Calculated properties

Na3NbSe4 (I-43m), (001) surface, 18.4 Å film by DFT (r2SCAN) → ionization potential 6.00 eV
Li2PdBr6 (P-31m), atomically thin sheet, 3-layer-thick film by HSEsol → ionization potential 7.85 eV
(11-20) ordered Ga0.5Al0.5Bi surface (R3m), 9.0 Å thick by DFT (LDA) → ionization potential 4.29 eV
(11-20) NaLi2LaP2 surface (P-3m1), 6.4 Å thick by optB88-vdW → ionization potential 3.66 eV
CsLaTe2 (R3m), (11-20) surface, 11.7 Å film by DFT (r2SCAN) → ionization potential 4.24 eV
K2CdSiTe4 (I-42m), (100) surface, 12.7 Å film by DFT (PBEsol) → ionization potential 5.29 eV
Cs2NH5 (Cm), (010) surface, 8.8 Å film by DFT (r2SCAN) → ionization potential 3.35 eV
(100) PbSnSe2 surface (P4/nmm), 6.5 Å thick by DFT (PBEsol) → ionization potential 4.38 eV
Eu2PI (R-3m), (11-20) surface, 4.3 Å film by hybrid DFT (HSE06) → ionization potential 3.57 eV
Rb2KAt3 (P-3m1), (11-20) surface, 7.8 Å film by rev-vdW-DF2 → ionization potential 4.91 eV
(10-10) ScAl5N6 surface (P31m), 14.3 Å thick by DFT (PBEsol) → ionization potential 5.96 eV
(110) Tl5BiTe4 surface (C2/m), 8.8 Å thick by mTASK → ionization potential 4.44 eV